According to r²SCAN, CaIrO3 (R-3c) has an Ir local moment of 0.47 μ_B and an O local moment of 0.11 μ_B. At the r²SCAN+rVV10 level, AuBiSrTe₃ (P2₁/m) shows a Sr-site Vzz of 1.78 ×10²¹ V/m², a Sr-site field-gradient asymmetry parameter of 0.33, a magnitude of CQ(Sr) of 13.1 MHz, a highest Sr NQR frequency of 2.16 MHz, a Bi-site Vzz of -12.6 ×10²¹ V/m² and a Bi-site field-gradient asymmetry parameter of 0.22.